Zr3GeO in Cmcm, orthorhombic by DFT-LDA → density of states within about 0.2 eV of the Fermi level 0.407 states/eV per atom
C7H7NO3S in P-1, triclinic, at p = 6 GPa by HSE06+D3(BJ) → computed smallest direct gap 2.736 eV
Cd2Ge2As3P in C2, monoclinic by revPBE0 → computed smallest direct gap 1.405 eV
UPd2Si2 in I4/mmm, tetragonal, under biaxial strain of +3.6% in the (001) plane by DFT (PBEsol) (remark: doubtful: the result may have an error that comes from the set-up or the analysis) → largest spin moment on one atom 1.965 μB [measured: unstrained UPd2Si2 (ThCr2Si2 type, I4/mmm): ordered moment = 2 μB (for U)]
InSe, sheet by r2SCAN meta-GGA → lattice constant a 4.035 Å, mean distance to the nearest neighbour 2.651 Å, height between the outermost atoms 5.329 Å
AlGeSb in P-3m1, trigonal by DFT (PBEsol) → density of states within about 0.2 eV of the Fermi level 0.073 states/eV per atom
Hf2NiSi2 in C2/m, monoclinic, under biaxial strain of +2.4% in the (001) plane by HSE12s → computed band gap 0.00 eV
BaPdAs in P-6m2 by LAK (remark: doubtful: the average over energy may be far from the value at the Fermi level itself, and can even change the other way) → density of states within about 0.2 eV of the Fermi level 0.541 states/eV per atom